| compound | symmetry | system | functional | remark | result |
|---|---|---|---|---|---|
| tetragonal Fe2NiRu | P4/mmm, no. 123 | - | GGA-PBE | not the ground state; doubtful | density of states within about 0.2 eV of the Fermi level 1.496 states/eV per atom; spin polarisation near the Fermi level -28.18 % |
| trigonal Ge3Si2Sn | P3m1, no. 156 | - | GGA-PBEsol | - | density of states within about 0.2 eV of the Fermi level 0.061 states/eV per atom |
| Hf3Pt | P63/mmc | - | LDA | - | density of states within about 0.2 eV of the Fermi level 1.048 states/eV per atom |
| AuBe5-type Cu5Lu | - | (001)-plane biaxial strain: +2% | GGA-PBEsol | - | density of states within about 0.2 eV of the Fermi level 0.525 states/eV per atom; energy relative to the unstrained cell 4.334 meV/atom; mean in-plane stress, positive in tension 2.861 GPa |
| LuGa3 | Pm-3m | +1.5% uniaxial strain along [111] | optB88-vdW | - | density of states within about 0.2 eV of the Fermi level 0.371 states/eV per atom; mean Fermi velocity 8.043 10⁵ m/s; energy relative to the unstrained cell 1.544 meV/atom; uniaxial stress, positive in tension 1.611 GPa |
| L11 CuNi | - | - | GGA-PBE | doubtful | density of states within about 0.2 eV of the Fermi level 0.854 states/eV per atom |
| cubic LaTh | Pm-3m, no. 221 | - | PBEsol+U | - | density of states within about 0.2 eV of the Fermi level 2.044 states/eV per atom; mean Fermi velocity 3.602 10⁵ m/s |
| trigonal F2P2PtW | P3m1, no. 156 | at a pressure of 1.5 GPa | TPSS | doubtful | density of states within about 0.2 eV of the Fermi level 0.321 states/eV per atom |
| MgSnS3 | R3m | on the lattice of MnSnS3 | rev-vdW-DF2 | - | density of states within about 0.2 eV of the Fermi level 0.366 states/eV per atom |
| tetragonal NbO6Sr2Zr | P4/mmm, no. 123 | at a pressure of 16 GPa | LAK | - | density of states within about 0.2 eV of the Fermi level 0.208 states/eV per atom |
| rhombohedral C2ScV | R-3m, no. 166 | - | LDA | - | density of states within about 0.2 eV of the Fermi level 0.214 states/eV per atom; mean Fermi velocity 4.010 10⁵ m/s |
| hexagonal Na2OTe | P-6m2, no. 187 | at a pressure of 5 GPa | GGA-PBE | - | density of states within about 0.2 eV of the Fermi level 0.255 states/eV per atom |
| NbN | Fm-3m | on the lattice of HfN | PW91 | - | density of states within about 0.2 eV of the Fermi level 0.540 states/eV per atom |
| cubic Co2FeSi | Fm-3m, no. 225 | - | GGA-PBE | doubtful | density of states within about 0.2 eV of the Fermi level 0.785 states/eV per atom; spin polarisation near the Fermi level -52.75 % |
| CeS | Fm-3m | on the lattice of LaS | LDA | doubtful | density of states within about 0.2 eV of the Fermi level 3.068 states/eV per atom; spin polarisation near the Fermi level 43.94 % |
| hexagonal AlGe4InN2 | P-6m2, no. 187 | - | GGA-PBEsol | - | density of states within about 0.2 eV of the Fermi level 0.322 states/eV per atom |